1. UFeSi (Pnma, orthorhombic): r2SCAN meta-GGA unscreened Drude plasma frequency ħω_p 2.52 eV, minimum unscreened plasma energy over polarizations 2.24 eV, ħω of the lowest plasmon 16.86 eV, solar absorptance of an opaque sample 42 %, visible light transmittance of a 10 nm film 20 %, hyperbolic spectral bandwidth Δ(ħω) 0.00 eV
2. HfCrFeAl (F-43m): r2SCAN meta-GGA conduction-band effective mass 1.60 m_e
3. RbLi2Sb (Pmmn): r²SCAN+rVV10 shifted to the HSE06 gap refractive index extrapolated to infinite wavelength 2.47, ion-clamped dielectric constant 6.09, index of refraction at 589 nm 2.95, long-wavelength birefringence 0.029, optical birefringence at 589 nm 0.219, threshold energy for direct absorption of 1 per micrometer 1.95 eV
4. K$_{3}$PdSc$_{2}$O$_{6}$ (C2/m, monoclinic): HSE06 hybrid DFT calculated minimum direct band gap 2.60 eV
5. Mg$_{5}$Ag$_{2}$ (C2/c, monoclinic): r2SCAN meta-GGA partial DOS of Ag 4d states at E$_{F}$ per eV and Ag atom 0.024
6. K$_{2}$Ti$_{2}$Sn$_{2}$O$_{7}$ (P$\bar{3}$m1, trigonal): r2SCAN meta-GGA conduction-band effective mass 1.20 m_e
7. TiRhSn (Cm, monoclinic): r²SCAN shifted to the HSE06 gap refractive index extrapolated to infinite wavelength 4.71, ion-clamped dielectric constant 22.1, index of refraction at 589 nm 5.10, long-wavelength birefringence 0.133, optical birefringence at 589 nm 1.155, threshold energy for direct absorption of 1 per micrometer 1.12 eV
8. La$_{2}$Sc$_{2}$As$_{2}$O (I4/mmm, tetragonal): r2SCAN meta-GGA L* value 58, redness (a*) 18, CIE b* -5, chroma in the CIE L*a*b* colour space 19